Calculated properties

- zinc tungstate (ZnWO₄) (P2/c): DFT (r2SCAN) frequency of the strongest IR mode 547 cm⁻¹, maximum IR mode intensity 1493 km/mol, sum of IR intensities 5941 km/mol, highest longitudinal-optic (LO) polar mode frequency 897 cm⁻¹
- Ba3ZnTiWO9 (P63mc): DFT (r2SCAN) frequency of the strongest IR mode 652 cm⁻¹, maximum IR mode intensity 3613 km/mol, sum of IR intensities 13986 km/mol, highest longitudinal-optic (LO) polar mode frequency 827 cm⁻¹